Crystal; Space group; System; Functional; Remark; Result
wurtzite gallium(III) nitride; #186; N monovacancy complexed with N-site O (V_N–O_N), in the lowest form on its migration path; PBEsol; "the pair may not be bound; a rival form or path lies close; not checked against measurements"; "lowest principal value of the elastic dipole tensor for q = +2, E_F = E_VBM (positive = expansive) -3.6 eV; intermediate principal double-force moment of the defect (elastic dipole, positive = expansive), charge +2, Fermi level at the top of the valence band 1.9 eV; maximum principal elastic dipole, charge +2, E_F − E_VBM = 0 (positive for expansion) 2.7 eV"
rhombohedral perovskite lanthanum aluminum oxide; -; Al-site Si (Si_Al), in its lowest form at each charge; DD-r2SCAN; "rough, as the host's stress is far from linear; not checked against measurements"; "lowest principal value of the elastic dipole tensor for q = +1, E_F = E_VBM (positive = expansive) -6.2 eV; intermediate principal double-force moment of the defect (elastic dipole, positive = expansive), charge +1, Fermi level at the top of the valence band -6.2 eV; maximum principal elastic dipole, charge +1, E_F − E_VBM = 0 (positive for expansion) -5.3 eV"
α-quartz silicon dioxide; -; O monovacancy complexed with Si-site Mg (V_O–Mg_Si), in its lowest form at each charge; DD-r2SCAN; not checked against measurements; "lowest principal value of the elastic dipole tensor for q = -2, E_F = E_VBM (positive = expansive) -2.8 eV; intermediate principal double-force moment of the defect (elastic dipole, positive = expansive), charge -2, Fermi level at the top of the valence band 4.0 eV; maximum principal elastic dipole, charge -2, E_F − E_VBM = 0 (positive for expansion) 6.5 eV"
theta-aluminium oxide; -; H in an interstitial position complexed with an Al monovacancy (H_i–V_Al), in its lowest form at each charge; HSE06; "the supercell may bias an open shell's anisotropy; not checked against measurements"; "lowest eigenvalue of the elastic dipole tensor in charge state 0 (positive for lattice expansion) -9.2 eV; intermediate principal elastic dipole component, charge 0 (sign convention: positive = expansive) 1.0 eV; maximum eigenvalue of the elastic dipole tensor P_ij for q = 0 (positive = expansive) 6.1 eV"
carbon; #227; NV center (V_C–N_C), in its lowest form at each charge; DD-r2SCAN; -; "lowest principal value of the elastic dipole tensor for q = -1, E_F = E_VBM (positive = expansive) -4.5 eV; intermediate principal double-force moment of the defect (elastic dipole, positive = expansive), charge -1, Fermi level at the top of the valence band -4.5 eV; maximum principal elastic dipole, charge -1, E_F − E_VBM = 0 (positive for expansion) 8.4 eV"
monoclinic gallia; -; C in an interstitial position (C_i), in its lowest form at each charge; r2SCAN; not checked against measurements; "lowest eigenvalue of the elastic dipole tensor in charge state 0 (positive for lattice expansion) 9.2 eV; intermediate principal elastic dipole component, charge 0 (sign convention: positive = expansive) 13.3 eV; maximum eigenvalue of the elastic dipole tensor P_ij for q = 0 (positive = expansive) 23.6 eV"
HfO2; Pca21; C on O's site, in its lowest form at each charge; DD-r2SCAN; "the supercell may bias an open shell's anisotropy; not checked against measurements"; "lowest principal value of the elastic dipole tensor for q = -1, E_F = E_VBM (positive = expansive) 3.7 eV; intermediate principal double-force moment of the defect (elastic dipole, positive = expansive), charge -1, Fermi level at the top of the valence band 8.6 eV; maximum principal elastic dipole, charge -1, E_F − E_VBM = 0 (positive for expansion) 11.7 eV"
rock-salt magnesia; -; H in an interstitial position complexed with O-site N (H_i–N_O), in its lowest form at each charge; r2SCAN; not checked against measurements; "lowest eigenvalue of the elastic dipole tensor in charge state 0 (positive for lattice expansion) 2.1 eV; intermediate principal elastic dipole component, charge 0 (sign convention: positive = expansive) 7.2 eV; maximum eigenvalue of the elastic dipole tensor P_ij for q = 0 (positive = expansive) 7.2 eV"
3C-carborundum; #216; H in an interstitial position complexed with C-site N (H_i–N_C), in its lowest form at each charge; r2SCAN; "the pair may not be bound; not checked against measurements"; "lowest principal value of the elastic dipole tensor for q = +2, E_F = E_VBM (positive = expansive) -4.1 eV; intermediate principal double-force moment of the defect (elastic dipole, positive = expansive), charge +2, Fermi level at the top of the valence band 0.8 eV; maximum principal elastic dipole, charge +2, E_F − E_VBM = 0 (positive for expansion) 2.6 eV"
wurtzite aluminium nitride; -; N-site Sb (Sb_N), in its lowest form at each charge; r2SCAN; not checked against measurements; "lowest eigenvalue of the elastic dipole tensor in charge state 0 (positive for lattice expansion) 29.8 eV; intermediate principal elastic dipole component, charge 0 (sign convention: positive = expansive) 33.3 eV; maximum eigenvalue of the elastic dipole tensor P_ij for q = 0 (positive = expansive) 33.3 eV"
wurtzite zinc(II) oxide; -; O monovacancy complexed with Zn-site Cu (V_O–Cu_Zn), in its lowest form at each charge; HSE06; not checked against measurements; "lowest principal value of the elastic dipole tensor for q = -1, E_F = E_VBM (positive = expansive) -11.2 eV; intermediate principal double-force moment of the defect (elastic dipole, positive = expansive), charge -1, Fermi level at the top of the valence band -9.7 eV; maximum principal elastic dipole, charge -1, E_F − E_VBM = 0 (positive for expansion) -7.9 eV"
tetragonal germanium oxide; -; Ge-site Ag (Ag_Ge), in its lowest form at each charge; r2SCAN; "the supercell may bias an open shell's anisotropy; not checked against measurements"; "lowest principal value of the elastic dipole tensor for q = -1, E_F = E_VBM (positive = expansive) 10.6 eV; intermediate principal double-force moment of the defect (elastic dipole, positive = expansive), charge -1, Fermi level at the top of the valence band 17.8 eV; maximum principal elastic dipole, charge -1, E_F − E_VBM = 0 (positive for expansion) 21.1 eV"